Simulation summary

diamond cubic silicon, substitutional cadmium dopant, lowest-energy configuration for each charge state; HSE06 hybrid DFT (remark: the spin is unsure); one third of the trace of the isotropic elastic dipole tensor, Tr(P)/3, in the +1 charge state with the Fermi energy at the valence-band edge (positive if the defect expands the lattice) 7.1 eV
B2 nickel monoaluminide in Pm-3m, niobium-for-nickel substitution; r2SCAN meta-GGA (remark: not checked against measurements); elastic dipole P, with P_ij = P δ_ij (positive for expansion of the host) 13.3 eV